DFT results

Calculations on the 197Au Mössbauer parameters of Mg8Au2Ga [Immm] with DFT (r2SCAN) yield an electric quadrupole splitting at the gold nucleus of 0.58 mm/s, a main component Vzz of the EFG tensor at Au of 5.12 ×10²¹ V/m² and a η of the EFG at Au of 0.64.